Simulation summary

Crystal & Case & Theory & Remark & High-frequency dielectric constant perpendicular to the c axis & High-frequency dielectric constant parallel to the c axis \\
\hline
wurtzite GaN with Mg on 8.33% of the cation sites and Ti on 8.33% of the cation sites & stress-free, one quasi-random Ga40Mg4Ti4N48 cell & DFT-PBEsol & the same calculation in r2SCAN+rVV10 missed its lab check & 6.11 & 6.40 \\
wurtzite-structure ZnO with 50% of its cation sites occupied by Mg & film orientation (0001), -1% biaxial strain, Zn₂₄Mg₂₄O₄₈ simulation cell, one quasi-random structure & DFT-PBEsol & the same calculation in r2SCAN+rVV10 missed its lab check & 3.74 & 3.85 \\
Sr-Zr co-doped wurtzite AlN with 25% Sr and 25% Zr on the cation sites & stress-free, Al₂₄Sr₁₂Zr₁₂N₄₈ SQS supercell, one configuration & r²SCAN+rVV10 & this method missed its lab check & 5.65 & 5.72 \\
wurtzite-structure GaN with 16.7% of its cation sites occupied by Gd & film orientation (0001), +1% biaxial strain, Ga₄₀Gd₈N₄₈ simulation cell, one quasi-random structure & r²SCAN+rVV10 & this method missed its lab check & 5.95 & 5.99 \\